Computed values

Q: What does r2SCAN give for W impurity at the coincidence interface of (110)-oriented Mo and (0001)-oriented Ti (Γ = 1/1.05 atoms/nm², 15:14 interface supercell, twisted by 0.4°, Ti lattice strained 1.4% and -0.6%) (remark: this method missed its lab check; an idealized interface, with no sites tried inside the Ti; the partner has distorted; a lower, rearranged form isn't counted; the host has moments that may be an artifact)?
A: The free-surface minus interface segregation energy per solute atom (Rice-Wang, negative = embrittling), with the solute on the Mo fracture surface is 0.50 eV and the W_sep(segregated) − W_sep(clean), solute on the Mo free surface is 0.08 J/m^2.

Task: estimate the r2SCAN result for O at the Σ13 (320)[001] symmetric tilt grain boundary in fcc Cu (one solute atom per 0.69 nm²) (remark: only its sign was checked against measurements).
Answer: Δ(2γ_int) per solute atom in the Rice-Wang model, solute at its most stable site on either fracture surface (negative = embrittling) -1.02 eV and segregation-induced change in ideal work of fracture per unit area, solute at its most stable site on either fracture surface -0.24 J/m^2

Q: What does RPBE give for N at the coincidence interface of Cu(111) with N-terminated WC-type TaN(0001) (1 solute per 0.66 nm², 4:3 surface unit cell match, twist angle 30°, TaN strain -0.6% and -0.6%) (remark: the same calculation in r2SCAN missed its lab check; an idealized interface, with no sites tried inside the TaN; the fracture surfaces are metastable)?
A: The free-surface minus interface segregation energy per solute atom (Rice-Wang, negative = embrittling), with the solute on the Cu fracture surface is -0.58 eV.

Q: What does PBEsol give for boron at the (11-24)[1-100] symmetric tilt grain boundary in hcp ruthenium (solute concentration at the boundary of 1 atom/0.65 nm²) (remark: only its sign in r2SCAN was checked against measurements)?
A: The effect of solute on work of separation, per solute atom, Rice-Wang (positive = cohesion-enhancing, negative = embrittling), without solute rearrangement to other surface sites is 0.48 eV.

Q: What does PBEsol give for the H atom at the Mo/Ta coincidence interface with Mo(110) ∥ bcc Ta(110) (Γ = 1/0.63 atoms/nm², 9:8 interface supercell, twisted by 19.5°, Ta lattice strained 1.1% and 1.1%) (remark: the same calculation in r2SCAN missed its lab check; an idealized interface, with no sites tried inside the Ta; an atom of the conductor has entered the other material)?
A: The free-surface minus interface segregation energy per solute atom (Rice-Wang, negative = embrittling), with the solute on the Mo fracture surface is -0.67 eV.

Task: estimate the RPBE result for S at the coincidence interface of Mo(110) with β-Si3N4(0001) (one solute atom per 1.05 nm², matched at 15:2 surface cells, rotated by 19.5°, Si3N4 strained by 3.6% and 1.5%) (remark: the same calculation in r2SCAN missed its lab check; an idealized interface, with no sites tried inside the Si3N4; the fracture surfaces are metastable).
Answer: free-surface minus interface segregation energy per solute atom (Rice-Wang, negative = embrittling), with the solute on the Mo fracture surface -1.97 eV

Task: estimate the RPBE result for interstitial F at the coincidence interface of C54 TiSi2(001) with Ru(0001) (solute areal density 1/(0.79 nm²), lattice-matched with 1:3 surface cells at a relative rotation of 29.9°, Ru lattice strained 2% and 1.4%, lattice parameters ordered a < b < c) (remark: the same calculation in r2SCAN missed its lab check; an idealized interface, with no sites tried inside the Ru; the conductor would break within itself first).
Answer: Rice-Wang strengthening energy per solute atom (positive = strengthening, negative = embrittling), solute remaining on the TiSi2 surface -4.25 eV

Task: estimate the r2SCAN result for interfacial Ta at coincident Ru(0001)/low-quartz SiO2(0001) (O-terminated) (1 solute per 0.82 nm², 13:4 surface unit cell match, twist angle 13.9°, SiO2 strain -0.9% and -0.9%) (remark: this method missed its lab check; an idealized interface, with no sites tried inside the SiO2; a lower, rearranged form isn't counted; the fracture surfaces are metastable; the bare oxygen-rich face may have a lower form).
Answer: free-surface minus interface segregation energy per solute atom (Rice-Wang, negative = embrittling), with the solute on the Ru fracture surface 1.77 eV and W_sep(segregated) − W_sep(clean), solute on the Ru free surface 0.34 J/m^2

Task: estimate the r2SCAN result for O segregated at the Σ5 (310)[001] symmetric tilt grain boundary in fcc Ir (solute concentration at the boundary of 1 atom/0.94 nm²) (remark: only its sign was checked against measurements).
Answer: effect of solute on work of separation, per solute atom, Rice-Wang (positive = cohesion-enhancing, negative = embrittling), without solute rearrangement to other surface sites -2.03 eV and work of separation with solute minus that without, per area (solute not moved to another surface site after cleavage) -0.35 J/m^2

Q: What does PBEsol give for Nb at the Σ19 symmetric tilt grain boundary of bcc Mo with boundary plane (116) and tilt axis [1-10] (solute concentration at the boundary of 1 atom/0.61 nm²) (remark: only its sign in r2SCAN was checked against measurements)?
A: The Δ(2γ_int) per solute atom in the Rice-Wang model, solute at its most stable site on either fracture surface (negative = embrittling) is 0.26 eV.

Q: What does RPBE give for Ag at the Cu/TiN coincidence phase boundary with (111) planes facing each other and N-terminated TiN (1 solute per 0.66 nm², 4:3 surface unit cell match, twist angle 30°, TiN strain -2.4% and -2.4%) (remark: the same calculation in r2SCAN missed its lab check; an idealized interface, with no sites tried inside the TiN)?
A: The Rice-Wang strengthening energy per solute atom (positive = strengthening, negative = embrittling), solute remaining on the TiN surface is -0.04 eV.

Task: estimate the PBEsol result for Ti substituting for Si at the coincidence interface of Si-terminated CoSi2(111) with β-Si3N4(0001) (one solute atom per 0.49 nm², matched at 4:1 surface cells, rotated by 0°, Si3N4 strained by -1.2% and -1.2%) (remark: the same calculation in r2SCAN missed its lab check; an idealized interface, with no sites tried inside the Si3N4; the fracture surfaces are metastable).
Answer: Rice-Wang strengthening energy per solute atom (positive = strengthening, negative = embrittling), solute remaining on the CoSi2 surface -0.09 eV